Simulation summary

AgCu7O4 [C2/m] / GGA-PBEsol / theoretical largest spacing between adjacent energy levels near the Fermi level: 0.519 eV / theoretical energy separation between the highest filled and lowest empty states: 0.519 eV
orthorhombic Mo$_2$NbTi [Imm2], (010) face, 6.6 Å thick / GGA-PBE / mean density of states in a window of roughly ±0.2 eV centred on E$_F$: 1.318 states/eV per atom
orthorhombic boron nitride [Fmm2], point defect O$_\text{N}$, substituted fraction x = 1/12 / DFT-LDA / theoretical largest spacing between adjacent energy levels near the Fermi level: 2.621 eV / theoretical energy separation between the highest filled and lowest empty states: 0.000 eV [expt.: undoped BN (phase not stated): band gap = 6.0 eV]
Al6P2As3Sb [Cm], (010) surface, 18.2 Å film / r²SCAN / CBM depth below vacuum: 3.68 eV